Cu₂Au₄Al [I4/mmm] by r²SCAN → rigidity modulus 34.4 GPa, Young's modulus 95.3 GPa, Poisson's ratio 0.38, density 13.6 g/cm³, bulk modulus −V(∂P/∂V) 137 GPa, AU 2.6